Computed values

* BiHfSc [I4/mmm, #139]: r²SCAN average interband contribution to Im(ε) in the 800–2500 nm range 26